{"compound": "non-crystalline In-Zn oxide of metal composition In:Zn = 1:3", "system": "hydroxyl's H at an O vacancy holding two H (charge +2)", "method": "r²SCAN", "remark": "such values missed their lab check, which had only other elements; a learned potential made the glass", "avg. absolute ²H QCC (C_Q, 7 sites) [MHz]": 0.248, "²H nuclear quadrupole coupling constant C_Q (absolute value, minimum over 7 sites) [MHz]": 0.171, "max. absolute ²H QCC (C_Q, 7 sites) [MHz]": 0.295, "1σ spread in the magnitude of C_Q(²H) across 7 sites [MHz]": 0.046}